Computed values

We ran r²SCAN on tetragonal MnNb2Rh9 (space group P4/mmm, #123) and found that its 4d-projected local density of states at the Fermi level per eV per niobium atom is 0.44, its 3d-projected local density of states at the Fermi level per eV per manganese atom is 0.49 and its 4d-projected local density of states at the Fermi level per eV per rhodium atom is 0.71.
When tetragonal GaLa2Pt4Si3 (space group P-4m2, #115) is calculated with r²SCAN, the 5d-projected local density of states at the Fermi level per eV per lanthanum atom is 0.68, the 4f-projected local density of states at the Fermi level per eV per lanthanum atom is 0.074, the 5d-projected local density of states at the Fermi level per eV per platinum atom is 0.30, the 4s-projected local density of states at the Fermi level per eV per gallium atom is 0.032, the 4p-projected local density of states at the Fermi level per eV per gallium atom is 0.45 and the 3p-projected local density of states at the Fermi level per eV per silicon atom is 0.38.
When rhombohedral GaMgNiSr (space group R3m, #160) is calculated with r²SCAN, the 4d-projected local density of states at the Fermi level per eV per strontium atom is 0.51, the 3d-projected local density of states at the Fermi level per eV per nickel atom is 0.54, the 4s-projected local density of states at the Fermi level per eV per gallium atom is 0.052 and the 4p-projected local density of states at the Fermi level per eV per gallium atom is 0.57.
When BaCuGa3 (space group Cmcm) is calculated with r²SCAN, the 5d-projected local density of states at the Fermi level per eV per barium atom is 0.44, the 3d-projected local density of states at the Fermi level per eV per copper atom is 0.11, the 4s-projected local density of states at the Fermi level per eV per gallium atom is 0.056 and the 4p-projected local density of states at the Fermi level per eV per gallium atom is 0.35.
When rhombohedral Ba2Ga6IrNi (space group R-3m, #166) is calculated with r²SCAN, the 5d-projected local density of states at the Fermi level per eV per barium atom is 0.28, the 3d-projected local density of states at the Fermi level per eV per nickel atom is 0.44, the 5d-projected local density of states at the Fermi level per eV per iridium atom is 0.66, the 4s-projected local density of states at the Fermi level per eV per gallium atom is 0.050 and the 4p-projected local density of states at the Fermi level per eV per gallium atom is 0.34.
When orthorhombic Ca3Rh2Sb3 (space group Cmcm, #63) is calculated with r²SCAN, the 3d-projected local density of states at the Fermi level per eV per calcium atom is 0.27, the 4d-projected local density of states at the Fermi level per eV per rhodium atom is 0.64, the 5s-projected local density of states at the Fermi level per eV per antimony atom is 0.024 and the 5p-projected local density of states at the Fermi level per eV per antimony atom is 0.37.
We ran r²SCAN on cubic In2Pd6Sr3 (space group Im-3m, #229) and found that its 4d-projected local density of states at the Fermi level per eV per strontium atom is 0.47, its 4d-projected local density of states at the Fermi level per eV per palladium atom is 0.19, its 5s-projected local density of states at the Fermi level per eV per indium atom is 0.064 and its 5p-projected local density of states at the Fermi level per eV per indium atom is 0.51.
We ran r²SCAN on Rh8SbTe2 (space group Immm) and found that its 4d-projected local density of states at the Fermi level per eV per rhodium atom is 1.07, its 5s-projected local density of states at the Fermi level per eV per antimony atom is 0.031, its 5p-projected local density of states at the Fermi level per eV per antimony atom is 0.11, its 5s-projected local density of states at the Fermi level per eV per tellurium atom is 0.018 and its 5p-projected local density of states at the Fermi level per eV per tellurium atom is 0.19.
We ran r²SCAN+rVV10 on cubic BiNp (space group Fm-3m, #225) and found that its 6d-projected local density of states at the Fermi level per eV per neptunium atom is 0.15, its 5f-projected local density of states at the Fermi level per eV per neptunium atom is 0.13, its 6s-projected local density of states at the Fermi level per eV per bismuth atom is 0.001 and its 6p-projected local density of states at the Fermi level per eV per bismuth atom is 0.055.
We ran r²SCAN on orthorhombic Ni4Si4Zr3 (space group Immm, #71) and found that its 4d-projected local density of states at the Fermi level per eV per zirconium atom is 0.22, its 3d-projected local density of states at the Fermi level per eV per nickel atom is 0.25 and its 3p-projected local density of states at the Fermi level per eV per silicon atom is 0.10.
When Hf3C2O (space group C2/m) is calculated with r²SCAN, the 5d-projected local density of states at the Fermi level per eV per hafnium atom is 0.37, the 2p-projected local density of states at the Fermi level per eV per carbon atom is 0.093 and the 2p-projected local density of states at the Fermi level per eV per oxygen atom is 0.081.
We ran r²SCAN on tetragonal CaCu9Sn2 (space group P4/mbm, #127) and found that its 3d-projected local density of states at the Fermi level per eV per calcium atom is 0.39, its 3d-projected local density of states at the Fermi level per eV per copper atom is 0.11, its 5s-projected local density of states at the Fermi level per eV per tin atom is 0.039 and its 5p-projected local density of states at the Fermi level per eV per tin atom is 0.59.
When monoclinic C3Nb2S3Zr4 (space group C2/c, #15) is calculated with r²SCAN, the 4d-projected local density of states at the Fermi level per eV per zirconium atom is 0.58, the 4d-projected local density of states at the Fermi level per eV per niobium atom is 0.73, the 2p-projected local density of states at the Fermi level per eV per carbon atom is 0.066 and the 3p-projected local density of states at the Fermi level per eV per sulfur atom is 0.087.
When tetragonal AgAl4Au3Y2 (space group P-4m2, #115) is calculated with r²SCAN, the 4d-projected local density of states at the Fermi level per eV per yttrium atom is 0.82, the 4d-projected local density of states at the Fermi level per eV per silver atom is 0.072, the 5d-projected local density of states at the Fermi level per eV per gold atom is 0.088 and the 3p-projected local density of states at the Fermi level per eV per aluminum atom is 0.38.
When orthorhombic Mg14SnY (space group Amm2, #38) is calculated with r²SCAN, the 4d-projected local density of states at the Fermi level per eV per yttrium atom is 1.15, the 5s-projected local density of states at the Fermi level per eV per tin atom is 0.042 and the 5p-projected local density of states at the Fermi level per eV per tin atom is 0.33.
We ran r²SCAN+rVV10 on La4As2PSe (space group P2/m) and found that its 5d-projected local density of states at the Fermi level per eV per lanthanum atom is 0.38, its 4f-projected local density of states at the Fermi level per eV per lanthanum atom is 0.055, its 4s-projected local density of states at the Fermi level per eV per arsenic atom is 0.001, its 4p-projected local density of states at the Fermi level per eV per arsenic atom is 0.063, its 3p-projected local density of states at the Fermi level per eV per phosphorus atom is 0.064 and its 4p-projected local density of states at the Fermi level per eV per selenium atom is 0.039.
We ran r²SCAN on tetragonal IrLa4 (space group I4_1/amd, #141) and found that its 5d-projected local density of states at the Fermi level per eV per lanthanum atom is 0.92, its 4f-projected local density of states at the Fermi level per eV per lanthanum atom is 0.092 and its 5d-projected local density of states at the Fermi level per eV per iridium atom is 0.14.
We ran r²SCAN+rVV10 on monoclinic Bi3Ge2La6Te (space group C2/m, #12) and found that its 5d-projected local density of states at the Fermi level per eV per lanthanum atom is 0.30, its 4f-projected local density of states at the Fermi level per eV per lanthanum atom is 0.086, its 4s-projected local density of states at the Fermi level per eV per germanium atom is 0.003, its 4p-projected local density of states at the Fermi level per eV per germanium atom is 0.95, its 6s-projected local density of states at the Fermi level per eV per bismuth atom is 0.003 and its 6p-projected local density of states at the Fermi level per eV per bismuth atom is 0.45.
We ran r²SCAN on V4Pt5Au (space group P4/mmm) and found that its 3d-projected local density of states at the Fermi level per eV per vanadium atom is 1.04, its 5d-projected local density of states at the Fermi level per eV per platinum atom is 0.24 and its 5d-projected local density of states at the Fermi level per eV per gold atom is 0.16.
When hexagonal Mg3RuY10 (space group P6_3/mmc, #194) is calculated with r²SCAN, the 4d-projected local density of states at the Fermi level per eV per yttrium atom is 0.98 and the 4d-projected local density of states at the Fermi level per eV per ruthenium atom is 0.23.
When tetragonal HfRuScZn (space group P4mm, #99) is calculated with r²SCAN, the 3d-projected local density of states at the Fermi level per eV per scandium atom is 0.48, the 5d-projected local density of states at the Fermi level per eV per hafnium atom is 0.66, the 4d-projected local density of states at the Fermi level per eV per ruthenium atom is 0.17 and the 3d-projected local density of states at the Fermi level per eV per zinc atom is 0.018.
We ran r²SCAN on tetragonal Al2LaZn2 (space group I4/mmm, #139) and found that its 5d-projected local density of states at the Fermi level per eV per lanthanum atom is 0.57, its 4f-projected local density of states at the Fermi level per eV per lanthanum atom is 0.071, its 3d-projected local density of states at the Fermi level per eV per zinc atom is 0.010 and its 3p-projected local density of states at the Fermi level per eV per aluminum atom is 0.26.
When tetragonal CrFeRh2 (space group I-4m2, #119) is calculated with r²SCAN, the 3d-projected local density of states at the Fermi level per eV per chromium atom is 0.79, the 3d-projected local density of states at the Fermi level per eV per iron atom is 0.48 and the 4d-projected local density of states at the Fermi level per eV per rhodium atom is 0.76.
We ran r²SCAN on Sr4ZnTi3O12 (space group Im-3m) and found that its 4d-projected local density of states at the Fermi level per eV per strontium atom is 0.021, its 3d-projected local density of states at the Fermi level per eV per zinc atom is 0.26, its 3d-projected local density of states at the Fermi level per eV per titanium atom is 0.023 and its 2p-projected local density of states at the Fermi level per eV per oxygen atom is 0.51.
We ran r²SCAN on tetragonal Ge12InNi4Yb7 (space group P4/m, #83) and found that its 5d-projected local density of states at the Fermi level per eV per ytterbium atom is 0.42, its 4f-projected local density of states at the Fermi level per eV per ytterbium atom is 1.50, its 3d-projected local density of states at the Fermi level per eV per nickel atom is 0.49, its 5s-projected local density of states at the Fermi level per eV per indium atom is 0.032, its 5p-projected local density of states at the Fermi level per eV per indium atom is 0.21 and its 4s-projected local density of states at the Fermi level per eV per germanium atom is 0.040.
When hexagonal RhSc6Se2 (space group P-62m, #189) is calculated with r²SCAN, the 3d-projected local density of states at the Fermi level per eV per scandium atom is 1.04, the 4d-projected local density of states at the Fermi level per eV per rhodium atom is 0.39 and the 4p-projected local density of states at the Fermi level per eV per selenium atom is 0.046.
When Zr5Sn3O (space group P63/mcm) is calculated with r²SCAN, the 4d-projected local density of states at the Fermi level per eV per zirconium atom is 0.87, the 5s-projected local density of states at the Fermi level per eV per tin atom is 0.006, the 5p-projected local density of states at the Fermi level per eV per tin atom is 0.098 and the 2p-projected local density of states at the Fermi level per eV per oxygen atom is 0.12.
We ran r²SCAN on orthorhombic In2Pt2Zn (space group Immm, #71) and found that its 5d-projected local density of states at the Fermi level per eV per platinum atom is 0.21, its 3d-projected local density of states at the Fermi level per eV per zinc atom is 0.010, its 5s-projected local density of states at the Fermi level per eV per indium atom is 0.090 and its 5p-projected local density of states at the Fermi level per eV per indium atom is 0.33.
We ran r²SCAN+rVV10 on cubic Bi3Yb4 (space group I-43d, #220) and found that its 5d-projected local density of states at the Fermi level per eV per ytterbium atom is 0.11, its 4f-projected local density of states at the Fermi level per eV per ytterbium atom is 3.37, its 6s-projected local density of states at the Fermi level per eV per bismuth atom is 0.005 and its 6p-projected local density of states at the Fermi level per eV per bismuth atom is 0.14.
We ran r²SCAN on tetragonal Au3Ga4La2Pt (space group P-4m2, #115) and found that its 5d-projected local density of states at the Fermi level per eV per lanthanum atom is 0.85, its 4f-projected local density of states at the Fermi level per eV per lanthanum atom is 0.089, its 5d-projected local density of states at the Fermi level per eV per platinum atom is 0.35, its 5d-projected local density of states at the Fermi level per eV per gold atom is 0.11, its 4s-projected local density of states at the Fermi level per eV per gallium atom is 0.042 and its 4p-projected local density of states at the Fermi level per eV per gallium atom is 0.45.
When MgCo2Ga3 (space group Cmcm) is calculated with r²SCAN, the 3d-projected local density of states at the Fermi level per eV per cobalt atom is 0.99, the 4s-projected local density of states at the Fermi level per eV per gallium atom is 0.022 and the 4p-projected local density of states at the Fermi level per eV per gallium atom is 0.24.
When Ta2Rh3Zn (space group P-3m1) is calculated with r²SCAN, the 5d-projected local density of states at the Fermi level per eV per tantalum atom is 0.78, the 4d-projected local density of states at the Fermi level per eV per rhodium atom is 0.45 and the 3d-projected local density of states at the Fermi level per eV per zinc atom is 0.005.